compound	case	method	remark	field-induced polarization perpendicular to the film at 1 MV/cm, for the softer field polarity [μC cm⁻²]	capacitive energy density at 1 MV/cm (E ⊥ film plane, softer bias direction) [J/cm³]
rutile TiO2	(101) film at +1% biaxial strain, space group P1, the ideal rutile cell's axes, single domain at 0 K and fixed strain	r2SCAN+rVV10 with PBEsol's Born charges and ε∞	this method missed its lab check; its symmetry isn't settled; r2SCAN+rVV10 missed a lab check of how strain shifts anatase's soft mode; undoped rutile TiO2 comes out much too soft	27.43	11.49
TiO₂ in the rutile structure with Ga on 2 of the Ti sites and 1 O site left vacant in 8 formula units	fully strained single-domain (101) epilayer on IrO₂, lowest-energy configuration sampled, SG P1, axes as in ideal rutile, at 0 K and constant strain	PBEsol	the same calculation in r2SCAN+rVV10 missed its lab check; for one orientation of the dopants; r2SCAN+rVV10 missed a lab check of how strain shifts anatase's soft mode; undoped rutile TiO2 comes out much too soft	8.46	4.40
perovskite SrTiO3 with 1 Zr for Ti in 4 formula units	(110) film at +2% biaxial strain, space group P1, pseudocubic axes a ≤ b, single domain at 0 K and fixed strain	LDA	the same calculation in r2SCAN+rVV10 missed its lab check; for one orientation of the dopants; seems to include a switch that may be irreversible; the cell is polar, so this may be a frozen ferroelectric's response; r2SCAN+rVV10 missed a lab check of how strain shifts anatase's soft mode; omits the quantum motion that keeps real SrTiO3 non-polar	16.36	9.26
SrTiO₃ perovskite	(111) film at +1% biaxial strain, space group Cc, pseudocubic axes a ≤ b ≤ c, single domain at 0 K and fixed strain	LDA	the same calculation in r2SCAN+rVV10 missed its lab check; functionals disagree on how polar it is; seems to include a switch that may be irreversible; the cell is polar, so this may be a frozen ferroelectric's response; r2SCAN+rVV10 missed a lab check of how strain shifts anatase's soft mode; omits the quantum motion that keeps real SrTiO3 non-polar	30.54	5.29
perovskite-phase SrTiO₃ with Ba occupying 1 of the Sr sites in 4 formula units	(110) film at 0% biaxial strain, space group Pm, pseudocubic axes a ≤ b, single domain at 0 K and fixed strain	r2SCAN+rVV10 with PBEsol's Born charges and ε∞	this method missed its lab check; for one orientation of the dopants; seems to include a switch that may be irreversible; the cell is polar, so this may be a frozen ferroelectric's response; r2SCAN+rVV10 missed a lab check of how strain shifts anatase's soft mode; omits the quantum motion that keeps real SrTiO3 non-polar	46.97	3.51
TiO₂ in the rutile structure with Y on 2 of the Ti sites and 1 O site left vacant in 8 formula units	most stable arrangement found, (110)-oriented film, -2% in-plane biaxial strain, P1 symmetry, axes of the ideal rutile cell, a ≤ b, monodomain, clamped-cell response at 0 K	r2SCAN+rVV10 with PBEsol's Born charges and ε∞	this method missed its lab check; for one orientation of the dopants; the cell is polar, so this may be a frozen ferroelectric's response; r2SCAN+rVV10 missed a lab check of how strain shifts anatase's soft mode; undoped rutile TiO2 comes out much too soft	1.23	0.62
KNbO₃ perovskite	(001) film coherently strained by 0% in plane, R3m, pseudocubic frame with a ≤ b, monodomain at 0 K and fixed strain	r2SCAN+rVV10 with PBEsol's Born charges and ε∞	this method missed its lab check; the cell is polar, so this may be a frozen ferroelectric's response; r2SCAN+rVV10 missed a lab check of how strain shifts anatase's soft mode	4.50	2.43
TiO₂ in the rutile structure with Al on 2 of the Ti sites and 1 O site left vacant in 16 formula units	lowest-energy arrangement considered, +2% biaxial epitaxial strain, (001) film, space group Cm, ideal rutile axes ordered a ≤ b, single-domain state at 0 K with strain held fixed	PBEsol	the same calculation in r2SCAN+rVV10 missed its lab check; the rutile cell can't hold a distortion that may lower it; seems to include a switch that may be irreversible; the cell is polar, so this may be a frozen ferroelectric's response; r2SCAN+rVV10 missed a lab check of how strain shifts anatase's soft mode; undoped rutile TiO2 comes out much too soft	42.84	4.19
rutile TiO₂ supercell (8 formula units) containing 1 interstitial H plus 1 Al substituting for Ti	fully strained single-domain (101) epilayer on IrO₂, lowest-energy configuration sampled, SG P1, axes as in ideal rutile, at 0 K and constant strain	PBEsol	the same calculation in r2SCAN+rVV10 missed its lab check; for one orientation of the dopants; the cell is polar, so this may be a frozen ferroelectric's response; r2SCAN+rVV10 missed a lab check of how strain shifts anatase's soft mode; undoped rutile TiO2 comes out much too soft	15.52	6.45
rutile TiO2 with 2 Al for Ti and 1 O vacancy in 16 formula units	lowest arrangement found, (110) film strained 50% of the way to the lattice of RuO2, space group Cm, the ideal rutile cell's axes a ≤ b, single domain at 0 K and fixed strain	LDA	the same calculation in r2SCAN+rVV10 missed its lab check; the rutile cell can't hold a distortion that may lower it; for one orientation of the dopants; the cell is polar, so this may be a frozen ferroelectric's response; r2SCAN+rVV10 missed a lab check of how strain shifts anatase's soft mode; undoped rutile TiO2 comes out much too soft	8.09	4.10
GdScO₃ perovskite	(001) film at +3% biaxial strain, space group Cc, pseudocubic axes a ≤ b, single domain at 0 K and fixed strain	PBEsol	not checked against measurements; r2SCAN+rVV10 missed a lab check of how strain shifts anatase's soft mode	1.57	0.79
rutile TiO2 with 2 La for Ti and 1 O vacancy in 8 formula units	lowest arrangement found, (001) film at +2% biaxial strain, space group P1, the ideal rutile cell's axes a ≤ b, single domain at 0 K and fixed strain	PBEsol	the same calculation in r2SCAN+rVV10 missed its lab check; the rutile cell is partly reconstructed; the cell is polar, so this may be a frozen ferroelectric's response; r2SCAN+rVV10 missed a lab check of how strain shifts anatase's soft mode; undoped rutile TiO2 comes out much too soft	2.91	1.46
TiO₂ in the rutile structure with Al on 2 of the Ti sites and 1 O site left vacant in 8 formula units	lowest arrangement found, (110) film strained 50% of the way to the lattice of SnO2, space group P1, the ideal rutile cell's axes a ≤ b, single domain at 0 K and fixed strain	PBEsol	the same calculation in r2SCAN+rVV10 missed its lab check; functionals disagree on whether it's polar; the field probably drives it into or near another form; the cell is polar, so this may be a frozen ferroelectric's response; its symmetry isn't settled; r2SCAN+rVV10 missed a lab check of how strain shifts anatase's soft mode; undoped rutile TiO2 comes out much too soft	19.21	11.80
Be-doped rock-salt MgO (1 Be replacing Mg in 16 formula units)	(001) film clamped to the lattice of VN, space group Cm, pseudocubic axes a ≤ b, single domain at 0 K and fixed strain	PBEsol	not checked against measurements; r2SCAN+rVV10 missed a lab check of how strain shifts anatase's soft mode; r2SCAN+rVV10 misses the rise in permittivity seen in real (Be,Mg)O films	1.21	0.60
rutile TiO2 with 2 Al for Ti and 1 O vacancy in 16 formula units	lowest arrangement found, (110) film clamped to the lattice of SnO2, space group P1, the ideal rutile cell's axes a ≤ b, single domain at 0 K and fixed strain	PBEsol	the same calculation in r2SCAN+rVV10 missed its lab check; the rutile cell can't hold a distortion that may lower it; for one orientation of the dopants; the cell is polar, so this may be a frozen ferroelectric's response; r2SCAN+rVV10 missed a lab check of how strain shifts anatase's soft mode; undoped rutile TiO2 comes out much too soft	3.25	1.63
TiO₂ in the rutile structure with Al on 2 of the Ti sites and 1 O site left vacant in 16 formula units	lowest-energy ordering found, (110) film commensurate with its IrO₂ substrate, monoclinic Cm, ideal rutile axes chosen so that a ≤ b, single domain, mechanically clamped response at 0 K	LDA	the same calculation in r2SCAN+rVV10 missed its lab check; the rutile cell can't hold a distortion that may lower it; for one orientation of the dopants; the cell is polar, so this may be a frozen ferroelectric's response; r2SCAN+rVV10 missed a lab check of how strain shifts anatase's soft mode; undoped rutile TiO2 comes out much too soft	4.16	2.07
SrTiO₃ perovskite	(110) film clamped to the lattice of CaRuO3, space group Imm2, pseudocubic axes a ≤ b, single domain at 0 K and fixed strain	r2SCAN+rVV10 with PBEsol's Born charges and ε∞	this method missed its lab check; functionals disagree on whether it's polar; seems to include a switch that may be irreversible; the cell is polar, so this may be a frozen ferroelectric's response; r2SCAN+rVV10 missed a lab check of how strain shifts anatase's soft mode; omits the quantum motion that keeps real SrTiO3 non-polar	27.14	5.81
TiO₂ in the rutile structure with Al on 2 of the Ti sites and 1 O site left vacant in 8 formula units	lowest arrangement found, (101) film strained 50% of the way to the lattice of MoO2, space group P1, the ideal rutile cell's axes, single domain at 0 K and fixed strain	LDA	the same calculation in r2SCAN+rVV10 missed its lab check; r2SCAN+rVV10 missed a lab check of how strain shifts anatase's soft mode; undoped rutile TiO2 comes out much too soft	5.35	2.64
(La, Al) co-substituted perovskite SrTiO₃ (1 La on Sr sites and 1 Al on Ti sites per 4 formula units)	lowest arrangement found, (001) film clamped to the lattice of SrRuO3, space group P1, pseudocubic axes a ≤ b, single domain at 0 K and fixed strain	PBEsol	the same calculation in r2SCAN+rVV10 missed its lab check; for one orientation of the dopants; the cell is polar, so this may be a frozen ferroelectric's response; r2SCAN+rVV10 missed a lab check of how strain shifts anatase's soft mode; omits the quantum motion that keeps real SrTiO3 non-polar	5.58	2.78
Be-doped rock-salt MgO (2 Be replacing Mg in 16 formula units)	one quasi-random cell, (001) film at +1% biaxial strain, space group P1, pseudocubic axes a ≤ b, single domain at 0 K and fixed strain	LDA	not checked against measurements; r2SCAN+rVV10 missed a lab check of how strain shifts anatase's soft mode; r2SCAN+rVV10 misses the rise in permittivity seen in real (Be,Mg)O films	0.71	0.35
TiO₂ in the rutile structure with Mg on 1 of the Ti sites and 1 O site left vacant in 8 formula units	fully strained single-domain (101) epilayer on SnO₂, lowest-energy configuration sampled, SG P1, axes as in ideal rutile, at 0 K and constant strain	LDA	the same calculation in r2SCAN+rVV10 missed its lab check; for one orientation of the dopants; seems to include a switch that may be irreversible; the cell is polar, so this may be a frozen ferroelectric's response; r2SCAN+rVV10 missed a lab check of how strain shifts anatase's soft mode; undoped rutile TiO2 comes out much too soft	13.99	6.06